Simulation summary

rhombohedral In2CdSiO6 (R-3) by r²SCAN -> direction-averaged hole mass m_h (harmonic mean) 1.598 m₀, Voigt–Reuss–Hill shear modulus 76.92 GPa, Young's modulus E in the Hill approximation 200.1 GPa, elastic constant C11 330.0 GPa, elastic constant C12 149.8 GPa
tetragonal MgLiRbS2 (I-4m2) by LAK -> direction-averaged hole mass m_h (harmonic mean) 1.395 m₀
orthorhombic PbGe3O8 (Cmmm) by GGA-PBEsol (remark: doubtful: the gap is so narrow that the bands may be inverted) -> direction-averaged hole mass m_h (harmonic mean) 1.437 m₀
hexagonal LaKO2 (P6_3/mmc) by MVS -> direction-averaged hole mass m_h (harmonic mean) 1.869 m₀
orthorhombic AgNa2I3 (Immm) by GGA-PBEsol (remark: doubtful) -> direction-averaged hole mass m_h (harmonic mean) 1.147 m₀
cubic TaInF6 (Fm-3m) by LDA -> direction-averaged hole mass m_h (harmonic mean) 0.957 m₀, elastic constant C11 44.22 GPa, elastic constant C12 7.59 GPa, elastic constant C44 0.25 GPa
tetragonal ZrSnSe4 (I-4) by rev-vdW-DF2 (remark: doubtful) -> direction-averaged hole mass m_h (harmonic mean) 0.660 m₀
Cd2MnI5Cl (Cm) by r²SCAN+rVV10 (remark: doubtful) -> direction-averaged hole mass m_h (harmonic mean) 0.793 m₀
tetragonal CaCs2H2F2 (I4/mmm) by GGA-PBEsol -> direction-averaged hole mass m_h (harmonic mean) 1.177 m₀, Voigt–Reuss–Hill shear modulus 14.11 GPa, Young's modulus E in the Hill approximation 35.69 GPa, elastic constant C11 65.89 GPa, elastic constant C12 16.71 GPa
PbB2Se3S (C2) by LDA -> direction-averaged hole mass m_h (harmonic mean) 0.394 m₀, enthalpy of mixing ΔH_mix from the I422 end members PbB2Se4 and PbB2S4 2.485 meV per atom
monoclinic ordered La2Te0.5Se1.5S (Pm) by HSE06+D3(BJ) (remark: doubtful) -> direction-averaged hole mass m_h (harmonic mean) 1.189 m₀
triclinic Al3Gd2LaTe6 (P1) by r²SCAN (remark: doubtful: the gap is so narrow that the bands may be inverted) -> direction-averaged hole mass m_h (harmonic mean) 0.073 m₀
trigonal GaCdRbBr6 (P312) by LDA (remark: doubtful) -> direction-averaged hole mass m_h (harmonic mean) 1.818 m₀
triclinic MgCaLi2BrCl5 (P1) by optB88-vdW (remark: doubtful) -> direction-averaged hole mass m_h (harmonic mean) 1.951 m₀
Ga2AlBN4 (P-42m) by GGA-PBEsol -> direction-averaged hole mass m_h (harmonic mean) 0.613 m₀, Voigt–Reuss–Hill shear modulus 140.7 GPa, Young's modulus E in the Hill approximation 349.7 GPa, elastic constant C11 357.1 GPa, elastic constant C12 160.6 GPa
orthorhombic AgRb3Cs2O2Te (Pmm2) by GGA-PBEsol (remark: doubtful) -> direction-averaged hole mass m_h (harmonic mean) 1.764 m₀
BaCuSi2P3 (P21/m) by GGA-PBEsol (remark: doubtful: the gap is so narrow that the bands may be inverted) -> direction-averaged hole mass m_h (harmonic mean) 0.592 m₀
KHCl2 (R-3m) by BEEF-vdW (remark: doubtful) -> direction-averaged hole mass m_h (harmonic mean) 2.164 m₀
tetragonal MgBa2S2Cl2 (I4/mmm) by GGA-PBEsol -> direction-averaged hole mass m_h (harmonic mean) 0.789 m₀, Voigt–Reuss–Hill shear modulus 19.06 GPa, Young's modulus E in the Hill approximation 49.69 GPa, elastic constant C11 82.46 GPa, elastic constant C12 20.45 GPa
orthorhombic ordered Ga0.5Al0.5S (Pnma) by TASK -> direction-averaged hole mass m_h (harmonic mean) 0.693 m₀
orthorhombic VK3S2Se2 (Cmm2) by LDA (remark: doubtful) -> direction-averaged hole mass m_h (harmonic mean) 7.036 m₀
tetragonal HgK2Se2 (I4/mmm) by LDA -> direction-averaged hole mass m_h (harmonic mean) 0.908 m₀
monoclinic Ca5SrO6 (C2/m) by r²SCAN -> direction-averaged hole mass m_h (harmonic mean) 0.887 m₀
Sr3PbO4 (Pm-3m) by GGA-PBEsol -> direction-averaged hole mass m_h (harmonic mean) 0.159 m₀, Voigt–Reuss–Hill shear modulus 53.97 GPa, Young's modulus E in the Hill approximation 136.4 GPa, elastic constant C11 183.3 GPa, elastic constant C12 52.54 GPa